First-principles data

Crystal, Symmetry, Functional, CIELAB lightness L*, CIELAB a*, CIE b*, Chroma (C*ab)
RhPdGa2, "P4/mmm, tetragonal", DFT (r2SCAN), 74, 3, 3, 5
LaMg2Cu2Sn2, "R-3m, rhombohedral", DFT (r2SCAN), 73, -3, -7, 8
Ba2ZnAl4Ge3, "P-4m2, tetragonal", DFT (r2SCAN), 80, -1, 2, 2
SrMgAu2Zn2, "P-3m1, trigonal", DFT (r2SCAN), 84, -5, 19, 20
GeTaSe4, "C2/m, monoclinic", r2SCAN+rVV10, 68, 1, 3, 3
FeNi3P2, "Ibam, orthorhombic", DFT (r2SCAN), 77, 0.00, 5, 5
MgPdSi, "P21/c, monoclinic", DFT (r2SCAN), 77, 2, 0.00, 2
Mg4Au5Bi, "P4/mmm, tetragonal", DFT (r2SCAN), 91, 0.00, 1, 1
MgHfZn17, "R3m, rhombohedral", DFT (r2SCAN), 85, -1, -2, 2
SrCu2Bi2, "P21/m, monoclinic", r2SCAN+rVV10, 73, 0.00, -3, 4
Pr2Co2Al, "Immm, orthorhombic", DFT (r2SCAN), 80, 0.00, 1, 1
Pt3IrS8, "R-3m, rhombohedral", r2SCAN+rVV10, 68, -1, -4, 4
Pd6AuSb2, C2/m, DFT (r2SCAN), 78, 1, 5, 5
KReCl6, "F-43m, cubic", r2SCAN+rVV10, 46, 3, -15, 16
ThNiCd, Cmcm, DFT (r2SCAN), 82, -1, 3, 3
K2Ag, "P6/mmm, hexagonal", DFT (r2SCAN), 81, -3, 4, 5
Nb2Ni2Sn, "Cmmm, orthorhombic", DFT (r2SCAN), 79, 0.00, 0.00, 0.00
BaAuAl2Sn, "I4mm, tetragonal", DFT (r2SCAN), 80, 1, 1, 2
IrPt2Ge4, "C2/m, monoclinic", DFT (r2SCAN), 78, 0.00, 5, 5
NaCuTiSeS2, Cmcm, DFT (r2SCAN), 68, -1, 23, 23
Sr3Al4Si2, C2/m, DFT (r2SCAN), 71, 0.00, 0.00, 0.00
LaAg3In2, "Cmmm, orthorhombic", DFT (r2SCAN), 80, 3, 6, 7
Ti2Ni4Al3, "P-3m1, trigonal", DFT (r2SCAN), 75, 2, -1, 2
Cu4AgAl3, Pmma, DFT (r2SCAN), 82, -2, -2, 3